crystal & space group & case & method & calculated energy gap [eV] \\
\hline
BaSrTiSnO6 & F-43m & -4.5% biaxial strain in the (001) plane & DFT (PBEsol) & 3.4 \\